Computed values

Co3NiPt4 (space group Im-3m); PBE; energy of formation: 0.07 eV/atom
Co4Al3Fe (space group P4/mmm); EAM (force field); volume: 12.6 Å³/atom